{"compound": "antiparallel bilayer HfS2 with AbC AcB stacking", "system": "ε_xx = ε_yy = -4%, atomic planes listed from the bottom, A/B/C for anions and a/b/c for cations", "method": "rev-vdW-DF2 with spin-orbit coupling", "remark": "not checked against measurements", "mean electrostatic potential at the upper layer's atoms minus the lower's [mV]": 71.8}